SrYAu2Zn2 (P-3m1), (11-20) surface, 9.1 Å film
functional: GGA-PBEsol
surface energy: 1.10 J/m²